## MgPbSn$_{2}$S$_{3}$Se (Pm, No. 6)
PBEsol results
mean distance between the magnesium site and the 3 closest atoms: 2.610 angstrom